Calculated properties

[r2SCAN+rVV10] (112)-oriented La2BiO2 surface (No. 64): surface energy γ = 0.9 J m-2
[r2SCAN+U] NaMnF3 (No. 62): crystal density = 3.55 g/cm³, energy above the lowest-energy combination of other phases = -8 meV atom⁻¹ [experiment: density 3.48 g/cm³]
[the bands' velocities (r2SCAN, with PBEsol's spin-orbit correction)] Ac2MgIn (No. 225), spin-orbit: if heavy: plasma energy ħω_p calculated with r2SCAN, including any SOC shift = 2.57 eV
[r2SCANh] Au2GaAlS4 (No. 10): optical dielectric constant = 7.16, min ω_opt(Γ) = 38 1/cm, highest optical phonon frequency for q → 0 including the nonanalytic term = 465 1/cm
[r2SCAN meta-GGA] CaIrAl (Pnma): volume per atom = 19 Å3/atom
[r2SCANh] KHI2 (No. 166): volume per atom = 46 Å3/atom
[r2SCAN+U] CuO (No. 131): calculated E_gap = 1.1 eV
[r2SCANh] ScSbS3 (No. 33): formation energy = -1.2 eV per atom
[r2SCAN meta-GGA] Cu12ZnAl2GeS16 (No. 121): polarization-dependent reflectance difference (555 nm) = 0 points
[HSE06+D3] HfTi3O8 (Cm): formation energy = -3.3 eV per atom
[r2SCAN meta-GGA] (101)-oriented CoNiGe4 surface (No. 123), without spin polarization: surface energy γ = 0.9 J m-2
[r2SCAN+rVV10] Sc2Ni2SnTe (P-4m2), (100) surface, no spin (remark: may be polar): surface energy γ = 1.7 J m-2